[vdW-DF2] tetragonal Sn2ZrSc3 in P-4m2, tetragonal, Hf_Zr defect, 1 out of 4: near-Fermi-level density of states (DOS, window half-width ≈ 0.4 eV) = 0.877 states/eV per atom
[HSE06] tetragonal FeCrNb4B4 in P4/m, tetragonal: near-Fermi-level density of states (DOS, window half-width ≈ 0.4 eV) = 0.220 states/eV per atom, spin polarization around the Fermi energy = -5.20 %, maximum spin magnetic moment on a single atom = 2.804 Bohr magnetons